When MgPb3SnTe5 (R3m, rhombohedral) is calculated with MACE-MPA-0 (machine-learned potential), the mean atomic volume is 33.1 Å3/atom. We ran LDA on Nb2VSi2 (P4/mbm) and found that its mean atomic volume is 14.5 Å3/atom. When MoRh3Al2 (P4/mmm) (-1.5% uniaxial strain along [001]) is calculated with MACE-MPA-0 (machine-learned potential), the mean atomic volume is 13.8 Å3/atom. When Zr3MoSe6 (R-3) is calculated with r2SCAN, the mean atomic volume is 22.6 Å3/atom. We ran SevenNet-0 (machine-learned potential) on Sr2TaNbN2O4 (P4cc, tetragonal) (at 5 gigapascals) and found that its mean atomic volume is 13.1 Å3/atom. We ran MACE-MPA-0 (machine-learned potential) on Sr4Cu4TeSSe4 (P-1, triclinic) and found that its mean atomic volume is 26.1 Å3/atom. When VHfCN (R3m, rhombohedral) is calculated with r2SCAN, the mean atomic volume is 10.4 Å3/atom. When Al6N3P2As (Pmm2) is calculated with SevenNet-l3i5 (machine-learned potential), the mean atomic volume is 12.5 Å3/atom. When RePd5Ge (P4/mmm, tetragonal) is calculated with PET-OMat-S (machine-learned potential), the mean atomic volume is 15.8 Å3/atom. When CsY2Br7 (Cmmm, orthorhombic) is calculated with SevenNet-l3i5 (machine-learned potential), the mean atomic volume is 37.6 Å3/atom. When Au4Sn (I4/m) is calculated with r2SCAN+SOC, the mean atomic volume is 18.4 Å3/atom. When MnRu3 (Pmmn, orthorhombic) (biaxial ε∥ = -1.2%, (001) plane) is calculated with PET-OMat-S (machine-learned potential), the mean atomic volume is 12.9 Å3/atom.